Calculated properties

When an unsupported 5-cation-layer (100) slab cleaved from ferroelectric o-HfO$_2$ (Pca21) (bulk polarization along c, pristine surfaces) is calculated with r2SCAN+rVV10 (remark: not checked against measurements), the cation-plane spacing d(1–2), numbered from the outermost plane, mean of top and bottom is 2.651 Å and the cation-plane spacing d(2–3), numbered from the outermost plane, mean of top and bottom is 2.642 Å.
When a free-standing (010) film of 6 cation layers cut from polar orthorhombic (Pca21) ZrO2 (polar axis c, with 3 H2O taken up on each face per 27 Å² cell) is calculated with r2SCAN+rVV10 (remark: not checked against measurements), the cation-plane spacing d(1–2), numbered from the outermost plane, mean of top and bottom is 2.316 Å, the cation-plane spacing d(2–3), numbered from the outermost plane, mean of top and bottom is 2.705 Å and the cation-plane spacing d(3–4), numbered from the outermost plane, mean of top and bottom is 2.348 Å.
We ran r2SCAN+rVV10 on an unsupported 6-cation-layer (001) slab cleaved from ferroelectric o-Hf$_{0.5}$Zr$_{0.5}$O$_2$ (Pca21) (c is the polar axis, cation planes alternate between Hf and Zr, top and bottom surfaces each gain 2 HCl per cell (26 Å²), face names follow the as-cut polarization) (remark: not checked against measurements; the film left that phase as it relaxed, and what it became depends on the search) and found that its cation layer 1–2 spacing (numbering from the +P face) is 2.320 Å, its cation layer 2–3 spacing (numbering from the +P face) is 2.705 Å, its cation layer 3–4 spacing (numbering from the +P face) is 2.343 Å, its cation layer 4–5 spacing (numbering from the +P face) is 2.705 Å and its cation layer 5–6 spacing (numbering from the +P face) is 2.320 Å.